amorphous SiO2 with 4.1 Si-CH3 per nm², surface O atom (bonded to Si, and to Hf of the adsorbate; 0.5 Å below the adsorbate-free surface's top heavy atom) beside reacted HfCl4 (split into Cl3Hf (on O) and Cl (on Si)), coverage 0.69 per nm² | r²SCAN ΔSCF on r²SCAN+rVV10 geometries (remark: its lab check passed, but had no case like this; one small patch, and a learned potential made the glass; other products may be lower) | O 1s core-level binding energy (CLBE, from the surface's pre-adsorption vacuum level, aligned to one measured peak) 536.72 eV | O 1s core-level shift with respect to the substrate line -0.62 eV | initial-state term of ΔE$_{B}$(O 1s) relative to the substrate line 0.02 eV | O 1s XPS shift due to final-state effects, measured from the substrate's own peak -0.64 eV